Calculated properties

| crystal | case | method | remark | lower limit of log10 of the uptake-rate ratio Mo(110)/SiO2 at 250 °C | lower limit of log10 of the uptake-rate ratio Mo(110)/SiO2 at 350 °C | upper bound for the uptake rate on Mo(110) relative to that on SiO2, as log10, at 250 °C | upper bound for the uptake rate on Mo(110) relative to that on SiO2, as log10, at 350 °C |
|---|---|---|---|---|---|---|---|
| clean molybdenum (110) versus OH-terminated amorphous SiO2 (4.1 OH/nm²) | initial uptake of tricarbonyl(trimethylenemethane)ruthenium after the inhibitor butanal (100 Pa; a full layer wherever it stays), precursor pressure of 10 Pa | transition-state theory on r2SCAN+rVV10 (no better than guessing on published processes) | this method missed its lab check on sticking probabilities; first steps on ideal surfaces, not a film's selectivity; one patch of a glass that a learned potential made; the limits are for a further step that takes 1 s or no time; the reference surface relaxed to a lower form; the slab has a lower form; this approach missed its lab check on selectivity; uptake on Mo(110) may be too high | -25.4 | -21.5 | -23.9 | -18.2 |